Formula & Space group & Functional & Density [g/cm³] & Energy above competing phases [meV/atom] & Cohesive energy [eV/atom] \\
\hline
Cl6 Mo1 Na3 & P-31c, #163 & DFT-PBE & 2.41 & 9 & 3.29 \\